{"formula": "single Pt adatom at a densely packed step edge of Cu(100)", "xc": "RPBE", "remark": "the same calculation in r2SCAN+rVV10 missed its lab check on metal adatoms", "adsorption energy at the step's foot, from the free atom (negative if bound) [eV]": -4.764}
{"formula": "single Ru adatom at a B-type step on Ru(0001)", "xc": "DFT-PBEsol", "remark": "the same calculation in r2SCAN+rVV10 missed its lab check on metal adatoms; functionals disagree on its spin", "adsorption energy at the step's foot, from the free atom (negative if bound) [eV]": -6.879}
{"formula": "single molybdenum adatom at the B-type step edge, with its triangular microfacet, on rhodium (111)", "xc": "RPBE", "remark": "the same calculation in r2SCAN+rVV10 missed its lab check on metal adatoms; the adatom is metastable, as it's lower once it enters or rearranges the surface", "adsorption energy at the step's foot, from the free atom (negative if bound) [eV]": -5.095}
{"formula": "single copper adatom at an A-type step, with its square microfacet, on Ir(111)", "xc": "r²SCAN+rVV10", "remark": "this method missed its lab check on metal adatoms", "adsorption energy at the step's foot, from the free atom (negative if bound) [eV]": -4.670}